Computed values

crystal, symmetry, theory, remark, calculated energy band gap [eV], experimental value
Rb2SiSe2S, C2/m, r2SCAN+rVV10, -, 2.84, -
tetragonal K2AgBr4, "P4/mmm, No. 123", HSE06, -, 1.15, -
C11H13NO, P21, HSE06, -, 4.73, -
NdRuSi3, I4mm, r2SCAN, 4f levels left out, 0.00, -
monoclinic Rb3K2AgBr6, "C2/m, No. 12", HSE06, -, 4.36, -
monoclinic La5Sn3N, "C2/m, No. 12", r2SCAN, -, 0.00, -
monoclinic YInI4, "C2/m, No. 12", HSE06, -, 1.86, -
monoclinic C6H2N3Cl3, "P2_1, No. 4", HSE06, -, 4.08, -
Mn2GeO4, Imma, HSE06, -, 1.95, -
monoclinic Ca2LaPaBi4, "P2/m, No. 10", HSE06, -, 0.44, -
triclinic C20H16N2O2, "P-1, No. 2", HSE06, -, 2.99, -
MgGa2S4, C2/c, HSE06, -, 3.22, -
monoclinic AgSbSe2, "Cm, No. 8", HSE06, -, 0.00, AgSbSe2 (Fm-3m): band gap 0.58 eV (298 K)
monoclinic NaTl2AgI4, "P2/m, No. 10", HSE06, -, 2.80, -
orthorhombic SrIrAl3, "Imma, No. 74", r2SCAN, -, 0.00, -
Cu6IrO8Br, Fm-3m, HSE06, -, 2.46, -
C26H38Cl2N2O4Ru2, P-1, HSE06, -, 3.32, -
orthorhombic Y2Pd3Si5, "Ibam, No. 72", r2SCAN, -, 0.00, -
orthorhombic YAl, "Cmcm, No. 63", r2SCAN, -, 0.00, -
PbZrGeO5, C2/c, HSE06, -, 4.32, -
triclinic C13H15NO4, "P-1, No. 2", r2SCAN+rVV10, -, 2.99, -
HgAsP, C2, r2SCAN+rVV10, -, 0.00, -
TlCuZrTe2Se, Cmcm, HSE06, -, 0.41, -
trigonal CeGdSi2I2, "P3m1, No. 156", HSE06, -, 0.00, -
PtAu2Zn6, Fmmm, r2SCAN, -, 0.00, -
trigonal RbAcAu2Sb2, "P-3m1, No. 164", r2SCAN+rVV10, -, 0.00, -
tetragonal La2Ir4SbAs3, "P-4m2, No. 115", r2SCAN, -, 0.00, -
orthorhombic BaAg2SiTe4, "I222, No. 23", HSE06, -, 0.18, -
Ba3HoPu2O9, P-3m1, HSE06, 4f levels left out, 1.57, -
triclinic Sr3Al3N5, "P-1, No. 2", HSE06, -, 3.35, -
NaUO2(BO3), Pbcm, HSE06, -, 3.92, -
monoclinic Nb2WTe6, "C2/m, No. 12", HSE06, -, 0.00, -